First-principles data

- Zr₂CoZn (space group P4/mmm), niobium on the zirconium site, substitution level 1/16: PBEsol density of states within about 0.4 eV of the Fermi level 0.770 states/eV per atom, net spin moment of the cell 0.000 μB, largest spin moment on one atom 0.958 μB
- BeSiP₂ (space group Pmn2₁): rSCAN volume 16.7 Å³/atom
- Ta2Se (space group P4/nmm), sheet, 2 layers: rMS-RPBEl work function 3.51 eV
- YbFe₂ (space group P6₃/mmc): optPBE-vdW (remark: 4f moments left out) magnetic moment 1.01 μB/atom